Simulation summary

Calculations on S randomly substituted for C in cubic tantalum monocarbide (Fm-3m) (defect-to-lattice-site ratio 12.0:100, corresponding to 24% of the carbon positions) with GGA-PBEsol yield a shortest S–S distance of 2.77 Å, a closest S···C contact of 2.95 Å, a closest S···Ta contact of 2.30 Å, a shortest C–C distance of 3.04 Å, a closest C···Ta contact of 2.03 Å and a shortest Ta–Ta distance of 2.67 Å.